DFT results

compound	space group	case	theory	net moment [μB/atom]
La2FeAlO6	P4/mmm	-	WC	0.25
Mn3Ru3In2C2	P-4m2	-	r²SCAN	0.90
Li2MgCr3O8 (lithium magnesium chromium oxide)	R-3m	-	r²SCAN	0.43
MnCuB8 (manganese copper boride)	C2/m	under 3 GPa pressure	GGA-PBEsol	0.05